At the GGA-PBEsol level, a neutral C vacancy (site 4 of 6) in GeSi5C6 [P3m1] (48-atom cell, from the pure elements) shows a formation energy of 3.90 eV.
According to GGA-PBEsol, a neutral Ni-on-Zr antisite in ZrNi2 [Fd-3m] (24-atom cell, Ni-rich) has a formation energy of -1.68 eV.
At the MACE-MPA-0 (machine-learned potential) level, a neutral vacant Si site (site 3 of 5) in orthorhombic GeSi₇ [Amm2, No. 38] (Si-rich environment, 32 atoms per supercell) shows a formation energy of 2.25 eV.
At the GGA-PBE level, neutral antisite Si on the Ge sublattice (site 1 of 3) in rhombohedral Ge₃Si [R-3m, No. 166] (Si-rich environment, 72 atoms per supercell) shows a formation energy of 0.05 eV.
At the revPBE+D3(BJ) level, a neutral vacant S site in a sheet of Al₂SeS (36-atom supercell, referenced to the pure elements) (remark: doubtful: it includes the strain energy of another functional's geometry) shows a formation energy of 4.09 eV.
At the DFT-LDA level, a neutral vacant O site (site 5 of 6) in monoclinic MgSnO₂ [Pm, No. 6] (24-atom supercell, referenced to the pure elements) shows a formation energy of 5.18 eV.
At the PBE+D3(BJ) level, a neutral Se-on-Mo antisite in MoWSe4 [P-3m1] (36-atom cell, from the pure elements) shows a formation energy of 4.89 eV.
At the optB86b-vdW level, a neutral S interstitial in orthorhombic InS [Pnnm] (32-atom cell, In-rich) (remark: doubtful: it includes the strain energy of another functional's geometry) shows a formation energy of 2.36 eV.
According to GGA-PBE, a neutral Au-on-Zn antisite (next to 2 Al, 4 Au and 4 Zn) in Au4Al5Zn3 [P-42m] (24-atom cell, from the pure elements) has a formation energy of 0.26 eV.
According to PET-OMat-S (machine-learned potential), neutral antisite Ni on the Co sublattice in tetragonal CoNiSi₄ [P4/mmm, No. 123] (24-atom supercell, referenced to the pure elements) has a formation energy of 0.36 eV.
At the GGA-PBEsol level, a neutral Al vacancy in ThAl2 [P6/mmm] (36-atom cell, Al-rich) shows a formation energy of 2.03 eV.
At the vdW-DF level, a neutral vacant Sb site (site 1 of 2) in rhombohedral GeSb₂S₂Te₂ [R3m, No. 160] (28-atom supercell, referenced to the pure elements) (remark: doubtful: it includes the strain energy of another functional's geometry) shows a formation energy of 0.08 eV.
At the PBE+D3 level, neutral antisite Sn on the Pb sublattice in a sheet of PbSi₃C₃Sn (32-atom supercell, referenced to the pure elements) (remark: doubtful: it includes the strain energy of another functional's geometry) shows a formation energy of -0.32 eV.
According to PET-OMat-S (machine-learned potential), a neutral vacant Si site (site 4 of 7) in trigonal Ge₅Si₇ [P3m1, No. 156] (Si-rich environment, 48 atoms per supercell) has a formation energy of 3.20 eV.
At the GGA-PBE level, the neutral H interstitial in alpha-LiGaO₂ [R-3m, No. 166] (28-atom supercell, referenced to the pure elements) (remark: doubtful: it includes the strain energy of another functional's geometry) shows a formation energy of 3.49 eV.
According to vdW-DF, a neutral vacant W site (next to 3 S and 3 Se) in orthorhombic W₂S₃Se [Pmn2₁, No. 31] (24-atom supercell, referenced to the pure elements) (remark: doubtful: it includes the strain energy of another functional's geometry) has a formation energy of 4.24 eV.